Calculated properties

AuK<sub>2</sub>AsI<sub>6</sub> [R3] by r2SCAN+rVV10 -> field gradient Vzz (Au) 44.8 ×10²¹ V/m², field gradient's asymmetry (Au) 0.00, quadrupole coupling size (Au) 592 MHz, highest NQR line (Au) 296 MHz
AuRhZr<sub>2</sub> [P4/mmm], 197Au Mössbauer spectrum by r²SCAN -> quadrupole splitting (Au) -0.80 mm/s, field gradient Vzz (Au) -7.52 ×10²¹ V/m², field gradient's asymmetry (Au) 0.00
a-Ba<sub>0.7</sub>Si<sub>0.3</sub>O<sub>1.3</sub> in contact with 4H-SiC by r²SCAN (remark: a learned potential made the glass) -> insulator density 4.654 g/cm³, insulator's optical permittivity 3.020
In<sub>2</sub>HgCu<sub>2</sub>S<sub>5</sub> [Cm] by GW (G₀W₀@HSE06) -> calculated band gap 0.97 eV
Au<sub>3</sub>PtCa<sub>3</sub> [C2/m] by r²SCAN -> field gradient Vzz (Pt) 13.2 ×10²¹ V/m², field gradient's asymmetry (Pt) 0.91
Zr3NiRhAuAl3 [P-6] by r²SCAN -> quadrupole coupling size (Au) 284 MHz, highest NQR line (Au) 142 MHz
ZnPt<sub>6</sub>Ba<sub>2</sub>B [R-3m] by r²SCAN -> quadrupole coupling size (B) 0.052 MHz, highest NQR line (B) 0.026 MHz
AlGeO3 [P-31m], Cl on O's site by r2SCAN with HSE06 band edges (remark: further charges may be stable) -> emission width at 300 K (hole capture at charge -1) 0.67 eV
CaCo2AsN [Cmcm] by r2SCAN + spin-orbit coupling -> magnetic anisotropy constant 0.0041 MJ/m³, magnetic anisotropy energy 0.0009 meV per magnetic atom
DyRbO<sub>2</sub> [R-3m], chlorine incorporated on the oxygen sublattice, Δμ at the growth limit of lowest defect ΔH<sub>f</sub> by r2SCAN with HSE06 band edges (remark: further charges may be stable) -> formation energy with Fermi level at valence band top (charge +1) -0.97 eV
Cu<sub>2</sub>SiSeS<sub>2</sub> [Imm2] by GW (G₀W₀@r2SCAN) -> calculated least direct gap 1.42 eV, quasiparticle weight at valence top 0.71, quasiparticle weight at conduction bottom 0.77, calculated band gap with spin-orbit coupling 1.38 eV, calculated least direct gap with spin-orbit coupling 1.42 eV
BiTm<sub>2</sub>K<sub>3</sub>Se<sub>6</sub> [C2/m] by HSE06 (remark: 4f levels left out) -> calculated band gap with spin-orbit coupling 2.75 eV, calculated least direct gap with spin-orbit coupling 2.75 eV
Ti<sub>3</sub>O<sub>3</sub>N<sub>2</sub> [Cmcm], interstitial titanium by r2SCAN with HSE06 band edges (remark: further charges may be stable) -> classical barrier to nonradiative capture (hole capture at charge +3) 0.63 eV
Ia-3d Y3Al5O12(110) on Pa-3 ZnSe2(110) by r2SCAN+rVV10 -> work of separation 1.09 J/m², interface dipole -1.29 eV
NpNBr [P4/nmm] by r2SCAN+rVV10 -> calculated band gap 0.00 eV
Na3PaNp2N6 [C2/m] by r²SCAN -> calculated band gap with spin-orbit coupling 0.78 eV
LaIrCuSi2 [I-4m2] by r²SCAN -> field gradient Vzz (Ir) -17.3 ×10²¹ V/m², field gradient's asymmetry (Ir) 0.00
AlRuFeV [F-43m] by HSE06 + spin-orbit coupling -> undoped Seebeck coefficient with scattering by density of states (300 K) -430 μV/K, undoped Seebeck coefficient with scattering by density of states (600 K) -347 μV/K, undoped Seebeck coefficient with scattering by density of states (900 K) -273 μV/K
AuAgNi [P4/nmm] by r2SCAN + spin-orbit coupling -> magnetic anisotropy constant 2.84 MJ/m³, magnetic anisotropy energy 0.80 meV per magnetic atom
Cu<sub>3</sub>IrSc<sub>4</sub> [R-3m] by r²SCAN -> field gradient Vzz (Ir) 0.38 ×10²¹ V/m², field gradient's asymmetry (Ir) 0.00, quadrupole coupling size (Ir) 7.49 MHz, highest NQR line (Ir) 3.74 MHz
Ca<sub>3</sub>Ge<sub>2</sub> [P4/mbm] by r²SCAN -> energy of formation -0.66 eV/atom
Hf<sub>2</sub>CN<sub>4</sub> [P-3m1], niobium incorporated on the hafnium sublattice by r2SCAN with HSE06 band edges -> zero phonon line (hole capture at charge 0) 2.86 eV, relaxation energy (hole capture at charge 0) 0.53 eV, mean phonon energy (hole capture at charge 0) 82 meV, emission peak if radiative (hole capture at charge 0) 2.33 eV, emission width at 300 K (hole capture at charge 0) 0.51 eV
Rh<sub>2</sub>ZnSe<sub>4</sub> [Fd-3m], manganese incorporated on the rhodium sublattice by r2SCAN with HSE06 band edges -> transition level above valence band (0/-1) 0.90 eV, transition level below conduction band (0/-1) 0.43 eV
ZnNi<sub>9</sub>Sc<sub>2</sub> [P4/mmm] by r2SCAN + spin-orbit coupling -> orbital moments (spins along c, Sc) -0.002 μB, orbital moments (spins along a, Sc) -0.002 μB
Ni<sub>3</sub>Co<sub>5</sub> [I-4m2] by r2SCAN + spin-orbit coupling -> magnetic anisotropy constant -0.097 MJ/m³, magnetic anisotropy energy -0.0065 meV per magnetic atom
AgCuIn2S4 [I-4] by r²SCAN -> hole polaron mass 0.92 m_e
Sr2In2O5 [C2/m], In on Sr's site, in the growth that favours it most by r2SCAN with HSE06 band edges (remark: further charges may be stable) -> formation energy with Fermi level in mid gap -0.11 eV
β-sodium metagallate, interstitial gallium, Δμ at the growth limit of lowest defect ΔH<sub>f</sub> by r2SCAN with HSE06 band edges (remark: further charges may be stable) -> formation energy with Fermi level at valence band top (charge +3) -5.92 eV, formation energy with Fermi level at valence band top (charge +2) -3.03 eV, formation energy with Fermi level at valence band top (charge +1) -0.52 eV
HgCuAgSiSe<sub>4</sub> [I-4] by GW (G₀W₀@HSE06) -> calculated band gap 1.13 eV
CeBa<sub>2</sub>RbBr<sub>8</sub> [P2/m] by HSE06 -> calculated least direct gap 4.84 eV
MnTiSc<sub>2</sub>Si<sub>2</sub> [P-4m2] by r2SCAN + spin-orbit coupling -> magnetic anisotropy constant 0.12 MJ/m³, magnetic anisotropy energy 0.079 meV per magnetic atom
RhCo<sub>2</sub>Mo [Amm2] by r2SCAN + spin-orbit coupling -> orbital moments (spins along a, Rh) 0.007 μB, orbital moments (spins along c, Rh) 0.006 μB